Calculated properties

1. hexagonal ordered Ba0.5Ca0.5Ni2Ge (11-20) surface [P-6m2, no. 187], 10.2 Å film: r2SCAN+rVV10 (remark: doubtful) DOS near EF (about ±0.2 eV) 0.652 states/eV per atom